Task: estimate the v2-sregTM result for a (11-20) film of TiAuAl (ca. 11 Å thick, outermost aluminum exchanged for gallium).
Answer: density of electronic states g(E) within roughly 0.2 eV on either side of the Fermi level 0.901 states/eV per atom, spin polarization near E<sub>F</sub> -4.42 % and maximum site-projected spin moment 0.399 μB

Q: What does HSE06 give for Ni<sub>2</sub>AuZn in I-4m2?
A: The density of electronic states g(E) within roughly 0.2 eV on either side of the Fermi level is 0.444 states/eV per atom and the ⟨v<sub>F</sub>⟩ is 5.589 10⁵ m/s.